Computed values

HSE06 run on CuHgBe₂InTe₅ (P1) finished: formation energy from the elements = -0.40 eV/atom